The reaction O-H* + AlH3(NMe3) → O-AlH2(NMe3)* + H2 (AlH3(NMe3) = trihydrido(trimethylamine)aluminium) on amorphous SiO2 with 4.1×10¹⁴ OH/cm² (in-plane cell area 1.45 nm², pressure of the gas 10 Pa) was studied in transition-state theory on HSE06-D3(BJ)//r2SCAN+rVV10 (remark: r2SCAN+rVV10 missed its lab check on sticking probabilities; one patch of a glass that a learned potential made; the slab has a lower form), where its Arrhenius activation energy of the reaction from the adsorbed state (250 °C) equals 0.43 eV, its log10 of the rate constant of the reaction from the adsorbed state in s⁻¹ (250 °C) equals 7.7, its log10 of the reverse rate constant in s⁻¹ (250 °C) equals -5.0 and its log10 of the reaction probability per collision (250 °C) equals 0.0.
An inhibitor layer of aniline (bound by aniline + OH* → C6H6N* + H2O) on OH-covered m-HfO2(-111) (terminal hydroxyls: 2.3 nm⁻², bridging hydroxyls: 2.3 nm⁻²) (surface cell area 1.31 nm², 0.8 molecules nm⁻²) was studied in r2SCAN+rVV10, where its highest occupied level of the slab (relative to vacuum) equals -5.44 eV and its lowest unoccupied level of the slab (relative to vacuum) equals -1.98 eV.
Within transition-state theory on optB88-vdW//r2SCAN+rVV10, the reaction Mo(CO)6 → Mo(CO)5* + CO* at a full inhibitor layer of CF3COOH (bound by CF3COOH → C2O2F3* + ½ H2; 5.6 per nm²), less one molecule per cell, on clean TiN(100) (in-plane cell area 1.78 nm², pressure of the gas 10 Pa) (remark: not checked against measurements; from a constrained structure, not a true saddle; the product can fall back, so it assumes a further step that takes 1 s; with estimated vibrations) is found to have a log10 of the net rate per site in s⁻¹, ignoring competing reactions (150 °C) of -17.9, a log10 of the net rate per site in s⁻¹, ignoring competing reactions (250 °C) of -17.5 and a log10 of the net rate per site in s⁻¹, ignoring competing reactions (350 °C) of -17.2.
Bis(ethylcyclopentadienyl)ruthenium adsorbed on a full inhibitor layer of butylsilane (bound by SiH3(nBu) → SiC4H10* + H2; 6.3 per nm²), less one molecule per cell, on Ru (0001), bare (A = 1.57 nm² per cell) was studied in rev-vdW-DF2//r2SCAN+rVV10 (remark: not checked against measurements; the reference layer relaxed to a lower form), where its molecular adsorption energy (negative if bound) equals -0.59 eV.
Within optB88-vdW//r2SCAN+rVV10, the reaction Ru(tmm)(CO)3 → Ru(tmm)(CO)2* + CO (Ru(tmm)(CO)3 = tricarbonyl(trimethylenemethane)ruthenium) on Ge(100)-(2×1), with one H on each dimer atom (1.28 nm² cell) (remark: r2SCAN+rVV10 missed its lab check on barriers) is found to have an activation barrier (from the adsorbed state) of 1.51 eV and a transition-state energy (relative to the separated reactants) of 0.98 eV.
Within r2SCAN+rVV10, H2 adsorbed on β-Si3N4(0001) with 6.0 OH and 6.0 NH per nm², carrying the product of O-H* + Mo(NtBu)2(NMe2)2 → O-Mo(NtBu)2(NMe2)* + HNMe2 (A = 1.50 nm² per cell) (remark: not checked against measurements; the precursor's own reaction is doubtful; the slab has a lower form) is found to have a molecular adsorption energy (negative if bound) of -0.06 eV.
Tris(acetylacetonato)ruthenium adsorbed on bare TaN(100) (cubic, distorted) (in-plane cell area 1.54 nm², pressure of the gas 10 Pa) was studied in transition-state theory on rev-vdW-DF2//r2SCAN+rVV10 (remark: not checked against measurements; a structure isn't fully relaxed; crowded by its periodic images; its electronic state is in doubt; the adsorbed molecule has a nearly broken bond; the ideal slab's distortion is peculiar to this cell), where its log10 of the equilibrium fractional coverage by the intact molecule, ignoring reactions (250 °C) equals 0.0.
The reaction MoCl5 → MoCl4* + Cl* on bare β-Mo2N(001) (A = 1.44 nm² per cell) was studied in rev-vdW-DF2//r2SCAN+rVV10 (remark: r2SCAN+rVV10 missed its lab check on barriers; its electronic state is in doubt; r2SCAN+rVV10's magnetism here may be an artefact; the slab has a lower form), where its activation barrier (from the adsorbed state) equals 0.32 eV and its transition-state energy (relative to the separated reactants) equals -6.10 eV.
Within ωB97M-V//r2SCAN+rVV10, the reaction Ru(C6H6)(chd·H)* + H2 → Ru(chd·H)(H2)* + C6H6 (with the co-reactant's H-H bond parted) on a-Al2O3/O-Ru(C6H6)(chd·H)* with 7.2 OH nm⁻², formed via O-H* + Ru(C6H6)(chd) → O-Ru(C6H6)(chd·H)* (A = 1.11 nm² per cell) (remark: not checked against measurements; one patch of a glass that a learned potential made; the slab has a lower form) is found to have a reaction energy (from the separated reactants to the separated products) of 0.83 eV.
The reaction C3H9Si* → CH3* + C2H6Si* at a full inhibitor layer of (dimethylamino)trimethylsilane (bound by SiMe3(NMe2) → SiC3H9* + C2H6N*; 1.2 per nm²) on O-precovered W(110) (θ = 0.5 ML, threefold hollows, 2×1 structure) (A = 1.70 nm² per cell) was studied in transition-state theory on r2SCAN+rVV10 (remark: this method missed its lab check on layers' densities and losses; with estimated vibrations), where its Arrhenius activation energy of the forward reaction (250 °C) equals 1.85 eV, its log10 of the prefactor of the forward reaction in s⁻¹ (250 °C) equals 12.9, its log10 of the rate constant of the forward reaction in s⁻¹ (250 °C) equals -4.9 and its log10 of the forward rate per site in s⁻¹, ignoring the reverse reaction (250 °C) equals -4.9.
The reaction O-H* + Zr(NMe2)4 → O-Zr(NMe2)3* + HNMe2 (Zr(NMe2)4 = tetrakis(dimethylamido)zirconium) on disordered RuO2 on Ru(0001) with an OH density of 3.8 nm⁻² (ruthenium native-oxide model) (A = 1.57 nm² per cell) was studied in optB88-vdW//r2SCAN+rVV10 (remark: r2SCAN+rVV10 missed its lab check on barriers; includes a change of the surface's moments; includes a rearrangement of the surface; its electronic state is in doubt; one patch of a glass that a learned potential made), where its activation barrier (from the adsorbed state) equals 0.18 eV.
Within optB88-vdW//r2SCAN+rVV10, the reaction Ir(MeCp)(chd) → Ir(chd)* + MeCp* (Ir(MeCp)(chd) = (1,3-cyclohexadiene)(methylcyclopentadienyl)iridium) at a full inhibitor layer of aniline (bound by aniline → C6H6N* + ½ H2; 5.4 per nm²), less one molecule per cell, on bare Cu(111) (1.48 nm² cell) (remark: not checked against measurements; a surface atom is drawn up, over an unknown barrier; from a constrained structure, not a true saddle; the inhibitors move aside, over an unknown barrier) is found to have a transition-state energy (relative to the separated reactants) of 2.21 eV, an activation barrier (from the adsorbed state) of 3.00 eV and a shift of the transition-state energy by the inhibitor (inhibited less uninhibited surface, each at its best site) of 2.16 eV.
The reaction MoH(C5H5)2* + H2 → MoH2(C5H5)* + CpH on amorphous TiO2 (4.1 OH per nm²) after chemisorption of molybdenocene dihydride (MoCp2H2) as O-MoH(C5H5)2* at O-H* sites with release of H2 (A = 1.46 nm² per cell) was studied in optB88-vdW//r2SCAN+rVV10 (remark: not checked against measurements; a lower path may exist; one patch of a glass that a learned potential made; the adsorbed and transition states count from slightly different forms of the surface; the reference surface relaxed to a lower form; the surface rearranged as it relaxed), where its activation barrier (from the adsorbed state) equals 1.67 eV.
The reaction [C4H9S]* + HfCl4 → Cl* + [C4H9S]HfCl3 at a full inhibitor layer of butanethiol (bound by BuSH + OH* → C4H9S* + H2O; 5.7 per nm²), less one molecule per cell, on w-CoO(0001) with a bridging OH density of 5.7 × 10¹⁴ cm⁻² (Co native oxide model) (in-plane cell area 1.40 nm², pressure of the gas 10 Pa) was studied in transition-state theory on r2SCAN+rVV10 (remark: not checked against measurements; from a constrained structure, not a true saddle; the constraint may raise the top; the products lie above the transition state; with estimated vibrations), where its log10 of the net rate per site in s⁻¹, ignoring competing reactions (250 °C) equals -4.5 and its log10 of the net rate per site in s⁻¹, ignoring competing reactions (350 °C) equals -3.9.
The reaction [C5H4N]H* + Hf(NMe2)4 → [C5H4N]Hf(NMe2)3* + HNMe2 (Hf(NMe2)4 = tetrakis(dimethylamido)hafnium) at a full inhibitor layer of pyridine (bound by pyridine → C5H4N* + H*; 2.0 per nm²) on amorphous MoO3 surface bearing 4.1 OH groups per square nanometer, a model of the native oxide on Mo metal (A = 1.46 nm² per cell) was studied in HSE06-D3(BJ)//r2SCAN+rVV10 (remark: not checked against measurements; a structure isn't fully relaxed; its electronic state is in doubt; one patch of a glass that a learned potential made), where its reaction energy (from the separated reactants to the adsorbed products) equals -1.68 eV and its reaction energy (from the separated reactants to the separated products) equals -1.21 eV.
Within r2SCAN+rVV10, tetrakis(dimethylamido)hafnium adsorbed on a full inhibitor layer of butanethiol (bound by BuSH + NH2* → C4H9S* + NH3; 3.4 per nm²) on Si(100)-(2×1) with one Si–NH2 and one Si–H per dimer and all Si–NH2 sites along the same edge of the row (A = 1.18 nm² per cell) is found to have a shortest distance from the molecule's H to an inhibitor's H of 2.00 Å and a height of the precursor's Hf above the undisturbed layer's top heavy atom of 2.8 Å.